With MACE-MPA-0+D3(BJ) (machine-learned potential), we obtain for rhombohedral BaAl2HfO6 (barium aluminum hafnium oxide) (space group R-3) an incompressibility of 104 GPa.
With DFT-LDA, we obtain for rhombohedral RbScTe2 (rubidium scandium telluride) (space group R-3m) an incompressibility of 39 GPa.